Computed values

## TaMoS3Te in P3m1
LDA results
remark: doubtful: it includes the strain energy of another functional's geometry
formation energy: -0.86 eV/atom